Simulation summary

| crystal | system | method | minimum Cu-N distance from the solute [Å] | minimum Cu-Ti distance from the solute [Å] | Bader charge of the Cu solute [e] | magnetic moment of the Cu solute (Hirshfeld) [μ_B] | Voronoi atomic volume of segregated Cu [Å3] |
|---|---|---|---|---|---|---|---|
| interstitial Cu at the Σ5 (210)[001] symmetric tilt grain boundary in rock-salt TiN | lowest-energy site, one solute atom per 0.80 nm² | r²SCAN | 1.89 | 2.52 | -0.32 | 0.00 | 14.5 |